{"formula": "W", "sg": "Pm-3n", "case": "+2% uniaxial strain along [111], other dimensions held", "xc": "LAK", "remark": "doubtful: the k-mesh, or the interpolation on it, may be too coarse", "density of states within about 0.2 eV of the Fermi level [states/eV per atom]": 0.294}
{"formula": "Ag7In intermetallic", "sg": "Fm-3m, No. 225", "xc": "LAK", "density of states within about 0.2 eV of the Fermi level [states/eV per atom]": 0.187}
{"formula": "TiNAt", "sg": "Pmmn, No. 59", "xc": "rev-vdW-DF2", "formation energy [eV per atom]": -1.26}
{"formula": "calcium copper arsenide CaCu2As2", "sg": "P4/nmm, No. 129", "xc": "HSE06", "density of states within about 0.2 eV of the Fermi level [states/eV per atom]": 0.223}
{"formula": "magnesium scandium oxide Mg2Sc6O", "sg": "Fm-3m, No. 225", "case": "(110) biaxial strain, ε = -3%", "xc": "HSE12s", "density of states within about 0.2 eV of the Fermi level [states/eV per atom]": 0.738, "energy relative to the unstrained cell [meV/atom]": 19.18, "mean in-plane stress, positive in tension [GPa]": -5.109}
{"formula": "niobium vanadium nitride NbVN", "sg": "P4/nmm, No. 129", "xc": "AM05", "volume [Å³ per atom]": 11.4}
{"formula": "Cr2WCo5 intermetallic", "sg": "Cmmm, No. 65", "xc": "PBEsol", "lowest optical phonon at the zone centre (negative if imaginary) [cm⁻¹]": 138.1}
{"formula": "CdCaOS", "sg": "P63mc, No. 186", "case": "uniaxially strained by +1.5% along [0001]", "xc": "TASK", "mean electron effective mass [electron masses]": 0.36}